Calculations on the reaction SiH4(g) → SiH3* + H* (dissociative adsorption) at the two atoms of one dimer (bare Si and bare Si) on clean Si(001)-2×1 having a lone arsenic atom in the subsurface position just under the site (in-plane supercell area 2.36 nm²) with transition-state theory on r2SCAN+rVV10 (remark: this method missed its lab check on barriers) yield a log10 of the rate constant of crossing the barrier in s⁻¹ (from the adsorbed state, 800 °C) of 10.8 and a log10 of the rate constant of crossing the barrier in s⁻¹ (from the adsorbed state, 1000 °C) of 11.0.